DFT results

corundum-type Ga2O3, Na_Ga; r²SCAN; QTAIM charge of the Na atom with the defect in the +2 charge state 0.86 e; QTAIM charge of the Na atom with the defect in the -2 charge state 0.85 e
rhombohedral perovskite LaAlO3, Na_i; r²SCAN; QTAIM charge of the Na atom with the defect in the +1 charge state 0.81 e